At the DFT-r2SCAN level, the zinc interstitial (Zn_{i}) in rhombohedral lanthanum aluminate (remark: the spin is unsure; a lower state may be missing) shows a no. of unpaired electrons for defect charge +2 of 0.0, a no. of unpaired electrons for defect charge +1 of 1, a no. of unpaired electrons for defect charge -1 of 1, a Zn site-projected magnetic moment inside the PAW augmentation sphere, defect charge +1 of 0.20 μB and a Zn site-projected magnetic moment inside the PAW augmentation sphere, defect charge -1 of 0.11 μB.
At the r2SCAN+rVV10//rev-vdW-DF2 level, the reaction Ni(cyclo[CCHCHCHCH])(NO)* → Ni(NO)* + cyclo[CCHCHCHCH]* on Al-terminated NiAl(100) (remark: this method puts whole depositions too far uphill; an adsorbate's ring lies on the surface, and has nearly left its metal) shows a reaction energy with each species adsorbed separately of 0.26 eV.
According to r2SCAN on HSE06 geometries, the lanthanum-yttrium pair (La_{Hf}–Y_{Hf}) in ordered Hf0.5Zr0.5O2 (Pc, No. 7) (polar orthorhombic phase, Hf and Zr in alternate (001) planes, charge -1, spin 1/2, about C1 symmetry, nucleus: O with 1 O at 2.13 Å, 1 Hf at 2.19 Å, 2 Zr at 2.19 to 2.28 Å and 1 Y at 2.38 Å, 2.13 Å from the atom with the most spin) (remark: this charge is never the stable one) has an oxygen-17 quadrupole coupling constant (QCC) of -5.82 MHz and a spin-up minus spin-down electron count in the atom's Voronoi cell of 0.366 electrons.
According to RPBE//rev-vdW-DF2, the reaction NiCp(NO)* → Ni(NO)* + (Cp)* on Si-terminated NiSi2(111) precovered with 7.8 Cl per nm² (simulation cell of 1.15 nm² in the surface plane) (remark: the surface itself rearranges; the layer rearranges into a higher form than its reference, and a lower one may exist; the clean surface was searched harder than the layer; only an estimate, as no saddle converged; it binds differently on the clean surface) has a change in apparent activation energy relative to the clean surface, both measured from the gas phase of 3.16 eV.